* ordered Ba0.5Sr0.5LaCo2O5 (I4/mmm, No. 139): DFT-PBEsol (remark: doubtful) excess enthalpy over a mechanical mixture of P4/mmm BaLaCo2O5 and P4/mmm SrLaCo2O5 2.052 meV/atom